tristrontium diarsenate (Sr3(AsO4)2) [R-3m] by the study of doping limits (r²SCAN, against HSE06's band edges) -> upper limit of the Fermi level under n-type doping, measured down from the CBM 1.47 eV, p-type doping limit relative to the valence band maximum 1.58 eV
BaTiO3 [Amm2] by the study of doping limits (r²SCAN, against HSE06's band edges) -> upper limit of the Fermi level under n-type doping, measured down from the CBM -0.67 eV, p-type doping limit relative to the valence band maximum 1.04 eV